Computed values

## bare Ir(111), surface Ir atom (bonded to 9 Ir, and to Sn of the adsorbate; 0.1 Å above the adsorbate-free surface's top heavy atom) beside reacted Sn(NMe2)4 (split into C6H18N3Sn (on Ir) and C2H6N (on Ir)), coverage 0.98 per nm²
r²SCAN+rVV10 results
remark: other products may be lower
lower end of the Ir–Ir bond-length range: 2.68 Å
longest Ir–Ir bond: 2.80 Å
Ir–Sn bond length to the adsorbate: 2.54 Å